InAl4Bi2Sb3 (R3m), (10-14) surface | r²SCAN+rVV10 | surface energy: 0.80 J/m²
LuTiTaO$_{6}$(113) surface (P2$_{1}$/c, #14) | r2SCAN meta-GGA | surface energy: 1.24 J/m²
ErScZr$_{2}$Ru$_{4}$(001) surface (P4mm, #99) | r2SCAN meta-GGA | surface energy: 2.16 J/m²
HfMo$_{2}$(311) surface (Fd-3m, #227) | r2SCAN meta-GGA | surface energy: 2.84 J/m²
Ca$_{2}$SmTaO$_{6}$(001) surface (P2$_{1}$, #4) | r2SCAN meta-GGA | surface energy: 1.22 J/m²
LiCuTe(331) surface (F-43m, #216) | r2SCAN meta-GGA | surface energy: 0.28 J/m²
PdPt$_{4}$S$_{5}$(121) surface (P4$_{2}$/m, #84) | r2SCAN meta-GGA | surface energy: 0.88 J/m²
Hf3Al4C6 (R-3m), (0001) surface | r2SCAN meta-GGA | surface energy: 1.17 J/m²
tungsten dinitride(100) surface (Fd-3m, #227) | r2SCAN meta-GGA (remark: may be polar) | surface energy: 2.16 J/m²
Sc$_{3}$Hf$_{4}$N$_{8}$(001) surface (C2/m, #12) | r2SCAN meta-GGA | surface energy: 1.36 J/m²
KZnN (P63/mmc), (11-20) surface | r2SCAN meta-GGA | surface energy: 0.32 J/m²
CrHfSbO$_{6}$(110) surface (P4$_{2}$nm, #102) | r²SCAN+U | surface energy: 1.36 J/m²
ZnNi(BO3)2 (R-3), (10-14) surface, no spin | r²SCAN+U | surface energy: 1.00 J/m²
Fe$_{3}$Co$_{4}$Ga(211) surface (Im-3m, #229) | r2SCAN meta-GGA | surface energy: 2.78 J/m²
triiron silicide(111) surface (Pm-3n, #223) | r2SCAN meta-GGA | surface energy: 2.21 J/m²
MgBeSiO$_{4}$(210) surface (Pnma, #62) | r2SCAN meta-GGA | surface energy: 0.92 J/m²